Computed values

Within PET-OMAD-S (machine-learned potential), AlIn3P2Sb2 (#25) is found to have a bulk modulus B0 of 54 GPa.
Within PET-OMat-S (machine-learned potential), ordered NbMo1.5W1.5 (#166) (superlattice period 1 + 1) is found to have a bulk modulus B0 of 249 GPa.
S2SeTeZn4 (#121) was studied in Stillinger-Weber (force field), where its bulk modulus B0 equals 81 GPa.
Within MACE-MPA-0 (machine-learned potential), Sr2BiTaO6 (strontium bismuth tantalum oxide) (#38) is found to have a bulk modulus B0 of 41 GPa.
Within MACE-MPA-0 (machine-learned potential), intermetallic PdRuCo8 (#10) (superlattice period 1 + 1) is found to have a bulk modulus B0 of 195 GPa.
intermetallic Fe2Pt3PdNi2 (#25) was studied in SevenNet-0 (machine-learned potential), where its bulk modulus B0 equals 180 GPa.
Within PET-OMat-S (machine-learned potential), CoRh (P4/mmm) (1 + 1 superlattice) is found to have a bulk modulus B0 of 68 GPa.
Within PET-OMAD-S (machine-learned potential), YScAlN3 (P2/m) (1 + 1 superlattice) is found to have a bulk modulus B0 of 190 GPa.
Within SevenNet-0 (machine-learned potential), intermetallic Sc2Ta2AuAg (#8) is found to have a bulk modulus B0 of 117 GPa.
Within PET-MAD-S 1.6+D3(BJ) (machine-learned potential), Sc4AlGaN6 (scandium aluminum gallium nitride) (#59) (superlattice period 2 + 2) is found to have a bulk modulus B0 of 212 GPa.
Within PBE+D3, As4In6NP (#25) (superlattice period 1 + 1) is found to have a bulk modulus B0 of 59 GPa.
CuAu-ordered In0.5Ga0.5Sb (#115) (superlattice period 1 + 1) was studied in DFT (PBE), where its bulk modulus B0 equals 40 GPa.